optB88-vdW//rev-vdW-DF2 gives N2O adsorbed on Ru(0001) with an Cl precoverage of 5.9 nm⁻² (supercell area of 1.02 nm²) (remark: the same calculation in rev-vdW-DF2 missed its lab check on clean surfaces) an adsorption energy, with more negative values meaning stronger binding of -0.78 eV.